DFT results

| compound | symmetry | method | result |
|---|---|---|---|
| triclinic C3H3KN10O2 | P-1 | r2SCAN+rVV10 shifted to the HSE06 gap | refractive index at 589 nm (at 53° from a) 1.46; refractive index at 589 nm (at 19° from b) 1.85; refractive index at 589 nm (at 22° from c) 2.15 |
| orthorhombic CdLaRbS3 | Cmcm | r2SCAN+rVV10 shifted to the HSE06 gap | refractive index at 589 nm (along a) 2.31; refractive index at 589 nm (along b) 2.18; refractive index at 589 nm (along c) 2.30 |
| rhombohedral BiIn4Sn2 | R-3m | r2SCAN | field gradient Vzz (Sn) -0.67 ×10²¹ V/m²; field gradient's asymmetry (Sn) 0.00; field gradient Vzz (Bi) -19.2 ×10²¹ V/m²; field gradient's asymmetry (Bi) 0.00; quadrupole coupling size (Bi) 196 MHz; highest NQR line (Bi) 32.7 MHz |
| orthorhombic B4Fe2Ir3Y2 | Fmmm | r2SCAN | energy of formation -0.64 eV per atom |